DFT results

According to r2SCAN with HSE06 band edges, largely disordered Hf₃Os/a-Al₂O₃, with 2 interfacial O atoms per nm² (remark: a learned potential made the glass; doubtful) has a hole barrier height of 4.75 eV.
At the r2SCAN with hybrid band edges level, a film of a-Ho₀.₅Sr₀.₅O₁.₀₇N₀.₁₂ on GaN (remark: a learned potential made the glass; 4f levels left out) shows a valence band offset Ev(GaN) − Ev(Ho₀.₅Sr₀.₅O₁.₀₇N₀.₁₂) of -0.625 eV.
According to r2SCAN with HSE06 band edges, W3Lu on amorphous SiO2 (remark: a learned potential made the glass; doubtful) has a hole barrier height of 5.757 eV.
At the r2SCAN with HSE06 band edges level, crystalline ScTaN₂/a-HfO₂, with 4.5 interfacial O atoms per nm² (remark: a learned potential made the glass; doubtful) shows a hole barrier height of 3.652 eV.
At the r2SCAN with HSE06 band edges level, largely disordered AuLu/a-Al₂O₃, with 2 interfacial O atoms per nm² (remark: a learned potential made the glass; doubtful) shows a hole barrier height of 5.014 eV.
According to r2SCAN with HSE06 band edges, crystalline HfMoC₂/a-HfO₂ (remark: a learned potential made the glass; doubtful) has a hole barrier height of 3.832 eV.
According to r2SCAN with HSE06 band edges, largely disordered CrTl/a-Al₂O₃, with 7 interfacial O atoms per nm² (remark: a learned potential made the glass; doubtful) has a hole barrier height of 3.582 eV.
At the r2SCAN with hybrid band edges level, a film of a-Si₀.₆Ti₀.₄O₂ on GaN (remark: a learned potential made the glass) shows a valence band offset Ev(GaN) − Ev(Si₀.₆Ti₀.₄O₂) of 1.855 eV.